DFT results

InGaAl2Sb4 (R3m) by HSE06 hybrid DFT → computed bandgap energy 0.77 eV
Zn6Ge3Se5S7 (P2221) by r2SCAN with independent particles and HSE06's gap, at long wavelengths → IPA birefringence Δn(0) in the static limit 0.002, index of refraction n(λ → ∞) at the independent-particle level 2.50
CdAtIO6 (P212121) by r2SCAN+D4 → net magnetization 0.00 Bohr magnetons per atom
RhTeI (C2/m) by r2SCAN+rVV10 → conduction-band effective mass 0.39 m₀
Ti3NbAu2C2 (P3m1) by r2SCAN meta-GGA → density 9.62 g/cm3, formation energy ΔE_cp relative to the most competing phases 35 meV per atom, cohesive energy 5.99 eV per atom, DOS(E_F) 0.71 per eV per atom
Ga2Al7 (Cmmm), temperature: 800 by PET-MAD, by heating in classical dynamics → transition temperature T_tr for the first symmetry change of the mean structure (uMLIP molecular dynamics) 225 K
UGeV2O10 (C2/c) by r2SCAN, of the electrons alone, at long wavelengths → real part of the refractive index 2.301, birefringence Δn 0.253
Li3BiSeBr4 (R3m) by r2SCAN+D4, averaged at 300 K → avg. m_h* 3.64 m₀
Li2PtP2 (P4/mbm) by r2SCAN meta-GGA → net magnetization 0.00 Bohr magnetons per atom
Ba3Hg10In (Immm) by r2SCAN+rVV10 → signed spin polarisation of the current (majority +, minority −) 0.0 %, v_F (rms) 4.72 10⁵ m/s, smallest unscreened plasma frequency for any polarisation direction 2.54 eV, resistivity scaling figure of merit ρ_0 × λ 28.4 10⁻¹⁶ Ω m², product of bulk resistivity and mean free path along the most favourable axis 23.3 10⁻¹⁶ Ω m², product of bulk resistivity and mean free path along the least favourable axis 37.8 10⁻¹⁶ Ω m²
Y2Th2SbAs3 (R-3m) by PBEsol, fully quasi-harmonic → direction-averaged CLTE (PBEsol, full QHA, T = 300 K) 8.8 10⁻⁶/K
Ra2TiO4 (Cmcm) by r2SCAN+rVV10 → maximum zone-center phonon frequency without the nonanalytic correction 601 cm⁻¹, absolute Raman efficiency of the dominant line in the 120–400 cm⁻¹ window 591.5 10⁻⁹ per cm and steradian, Raman efficiency summed over all non-longitudinal modes between 120 and 400 cm⁻¹ 1510.3 10⁻⁹ per cm and steradian, integrated intensity of the strongest Raman peak between 120 and 400 cm⁻¹ relative to the whole spectrum 28 %
lithium calcium silicate (Li2CaSiO4) (I-42m) by HSE06, on the structure from r2SCAN → optical dielectric constant ε_∞ calculated with HSE06 2.82
Na3SrNiGe (P-3m1) by r2SCAN meta-GGA → formation enthalpy -0.12 eV per atom
Na2SbH (Cmcm) by G0W0 with spin-orbit coupling → computed bandgap energy 2.32 eV
LiMgIrAl (P4/nmm) by r2SCAN meta-GGA → formation enthalpy -0.61 eV per atom